DFT results

crystal & symmetry & case & method & remark & ²⁹Si Fermi contact term [MHz] & A_dip(²⁹Si) (A∥ = A_iso + 2A_dip) [MHz] \\
\hline
diamond cubic silicon & - & gold–chromium complex (Au(Si)–Cr(i)), charge -1, spin 2, about Cs symmetry, nucleus: Si with 4 Si at 2.32 to 2.44 Å and 1 Cr at 2.49 Å, 2.49 Å from the atom with the most spin, mean of 2 alike & r²SCAN on HSE06 geometries & sensitive to the k-mesh; the isotropic part lacks core polarization & 7.83 & 1.46 \\
4H-silicon carbide & P63mc & chlorine–titanium complex (ClC–TiSi), 4H polytype, charge 0, spin 1/2, on the quasi-cubic site of C and the quasi-cubic site of Si, about Cs symmetry, nucleus: Si with 4 C at 1.83 to 1.90 Å, 3.23 Å from the atom with the most spin, mean of 2 alike & PBEsol on HSE06 geometries & the ground state is unsure; the isotropic part lacks core polarization & -15.9 & -0.93 \\
β-silicon nitride & - & technetium incorporated on the silicon sublattice (TcSi), charge -2, spin 1/2, about C1 symmetry, nucleus: Si with 4 N at 1.65 to 1.77 Å, 3.06 Å from the atom with the most spin & HSE06 & the isotropic part lacks core polarization & -40.2 & -1.66 \\